With LAK, we obtain for LiIr2AgO6 (lithium iridium silver oxide) (No. 146) a density of states within about 0.2 eV of the Fermi energy of 0.619 states/eV per atom.

With N12, we obtain for Ge6SiC (No. 156) (-3.6% biaxial strain in the (0001) plane) a density of states within about 0.2 eV of the Fermi energy of 0.087 states/eV per atom, an E(ε) − E(0) of 32.01 meV/atom and an average of the two in-plane principal stresses (tension taken as positive) of -7.535 GPa.

Calculations on Cu7Sb (copper antimonide) (No. 225) with HSE06 yield a density of states within about 0.2 eV of the Fermi energy of 0.246 states/eV per atom.

With PBEsol, we obtain for intermetallic Ta2Rh3 (No. 139) a density of states within about 0.2 eV of the Fermi energy of 0.645 states/eV per atom.

Calculations on GaMo2C MAX phase (No. 194) with LDA yield a density of states within about 0.2 eV of the Fermi energy of 0.585 states/eV per atom.

With r²SCAN, we obtain for ScRhIn5 (P4/mmm) (+0.5% uniaxial strain along [100]) a density of states within about 0.2 eV of the Fermi energy of 0.301 states/eV per atom, an E(ε) − E(0) of 0.167 meV/atom and a longitudinal stress in uniaxial tension (+) or compression (−) of 0.591 GPa.

With vdW-DF3-opt2, we obtain for intermetallic Ta3NbRu4 (No. 139) (+1.6% uniaxial strain along [110]) a density of states within about 0.2 eV of the Fermi energy of 0.879 states/eV per atom.

With PBEsol, we obtain for intermetallic Y2Zn2In (No. 127) (on the lattice of Y2Au2In) a density of states within about 0.2 eV of the Fermi energy of 0.739 states/eV per atom.

With r2SCAN-L, we obtain for Nb3B4 (niobium boride) (No. 71) (+4.5% shear strain between [010] and [100]) a density of states within about 0.2 eV of the Fermi energy of 0.301 states/eV per atom, an E(ε) − E(0) of 16.08 meV/atom and a tangential stress of 10.92 GPa.

With vdW-DF-cx, we obtain for PdPt2LaCa2Ge3 (No. 38) a density of states within about 0.2 eV of the Fermi energy of 0.509 states/eV per atom.

Calculations on NbCr3Al2C2 (niobium chromium aluminum carbide) (No. 156) (-2% biaxial strain in the (0001) plane) with r2SCAN+rVV10 (remark: doubtful: the average over energy may be far from the value at the Fermi level itself, and can even change the other way) yield a density of states within about 0.2 eV of the Fermi energy of 0.631 states/eV per atom.

Calculations on Ga2AlP2As (I4/mmm) (on the lattice of In2AlP2As) with N12-SX yield a density of states within about 0.2 eV of the Fermi energy of 0.438 states/eV per atom.

With SG4, we obtain for D0a Ni3Nb a density of states within about 0.2 eV of the Fermi energy of 0.649 states/eV per atom.

With r²SCAN, we obtain for ScCrFe2C (scandium chromium iron carbide) (No. 123) a density of states within about 0.2 eV of the Fermi energy of 0.687 states/eV per atom, a spin polarization near EF of -40.67 % and a max. atomic spin moment ms of 2.377 μ_B.

Calculations on PdNiCu3 (C2/c) with PBEsol yield a density of states within about 0.2 eV of the Fermi energy of 0.606 states/eV per atom.

Calculations on intermetallic K2Cd (No. 191) with r²SCAN yield a density of states within about 0.2 eV of the Fermi energy of 0.807 states/eV per atom and an avg. Fermi velocity vF of 5.436 10⁵ m/s.

With r²SCAN, we obtain for InSnSb (indium tin antimonide) (No. 107) (on the lattice of InSnBi) a density of states within about 0.2 eV of the Fermi energy of 0.552 states/eV per atom, an elastic stiffness constant C11 of -91.70 GPa, an elastic stiffness constant C12 of -24.45 GPa, an elastic stiffness constant C13 of -4.20 GPa, an elastic stiffness constant C33 of 5.09 GPa and an elastic stiffness constant C44 of 7.24 GPa.

Calculations on intermetallic Hf3Rh2CoAl3 (No. 189) with MS-B86bl yield a density of states within about 0.2 eV of the Fermi energy of 0.662 states/eV per atom.

With LDA, we obtain for Pd5Sn (C2/m) a density of states within about 0.2 eV of the Fermi energy of 0.609 states/eV per atom.

With PBEsol, we obtain for intermetallic Co2NiAg3 (No. 156) (+2% biaxial strain in the (0001) plane, other dimensions held) a density of states within about 0.2 eV of the Fermi energy of 1.054 states/eV per atom, a spin polarization near EF of -69.65 %, a max. atomic spin moment ms of 1.810 μ_B and an average of the two in-plane principal stresses (tension taken as positive) of 6.777 GPa.

With r²SCAN, we obtain for Hf5ZrSn2Ge (Amm2) (+2.4% uniaxial strain along [010]) a density of states within about 0.2 eV of the Fermi energy of 0.327 states/eV per atom, an E(ε) − E(0) of 6.206 meV/atom and a longitudinal stress in uniaxial tension (+) or compression (−) of 3.901 GPa.

With rVV10, we obtain for intermetallic Co3CuAg4 (No. 156) a density of states within about 0.2 eV of the Fermi energy of 0.670 states/eV per atom, a spin polarization near EF of -52.07 % and a max. atomic spin moment ms of 1.772 μ_B.

Calculations on Heusler GaNi2Ti with PBEsol yield a density of states within about 0.2 eV of the Fermi energy of 0.831 states/eV per atom, an avg. Fermi velocity vF of 2.852 10⁵ m/s, a shear modulus (VRH average) of 58.49 GPa, a polycrystalline Young's modulus (Hill) of 158.8 GPa, an elastic stiffness constant C11 of 218.3 GPa and an elastic stiffness constant C12 of 168.9 GPa.

Calculations on Ca3CuN2O (P4/mmm) with r2SCAN+D3(BJ) yield a density of states within about 0.2 eV of the Fermi energy of 0.531 states/eV per atom.